Computed values

* reaction Ru(C6H6)(chd)* → Ru(cyclo[CH2CHCHCHCHCH])(C6H6)* + H* on Ru(0001) precovered with 5.0 O per nm², 1.59 nm² cell, chd: 1,3-cyclohexadiene: harmonic transition-state theory on optB88-vdW//rev-vdW-DF2 (remark: the same calculation in rev-vdW-DF2 missed its lab check on clean surfaces' barriers; any barrier to entering the layer is left out; may be too fast, as any rise to the separated fragments isn't counted) log10 of the reaction probability per collision from the gas (300 °C, if the layer doesn't block it) -1.7
* the reaction MoOCl4* → MoOCl3* + Cl* on Mo(110) precovered with 7.1 CH3 per nm², 1.12 nm² cell: harmonic transition-state theory on RPBE//rev-vdW-DF2 (remark: the barrier may be too high, as the path starts above the reactants' lowest state; the layer rearranges into a higher form than its reference, and a lower one may exist; may be too fast, as any rise to the separated fragments isn't counted) log10 of the reaction probability per collision from the gas (300 °C, if the layer doesn't block it) -14.9
* reaction Rh(acac)(cod)* → Rh(CH3C(O)CHC(CH2)O)(cod)* + H* on Rh(111) precovered with 10.2 Si per nm², 1.57 nm² cell, acac: acetylacetonate, cod: 1,5-cyclooctadiene: harmonic transition-state theory on RPBE//rev-vdW-DF2 (remark: the barrier may be far too high, as the path may not begin at the reactant's lowest pose; only an estimate, as no saddle converged; may be too fast, as any rise to the separated fragments isn't counted) log10 of the reaction probability per collision from the gas (300 °C) -7.6